HF on aluminum-terminated D0₂₃-structured ZrAl3(110) by rev-vdW-DF2 (remark: some starts fell apart, so it may be short-lived) → shortest bond from adsorbate F to surface Al 2.29 Å, F-H bond length within the adsorbate 0.98 Å
a-InGaZnO4 (low density, 5.53 g/cc), O atom (bonded to 2 In and 1 Zn; 2.38 Å from the defect) at an O vacancy holding one H (charge -1; as H on metal; the missing O was bonded to 3 In and 1 Zn; nearest metals Zn at 2.1 Å, In at 2.3 Å, In at 2.5 Å, In at 2.5 Å and In at 2.8 Å) by HSE06 on r²SCAN geometries (remark: such values missed their lab check; a learned potential made the glass; it may ionize in a larger cell; metals trap two of the electrons, and in HSE06 such forms are almost never as stable as charge +1) → quadrupole coupling C_Q of ¹⁷O 3.01 MHz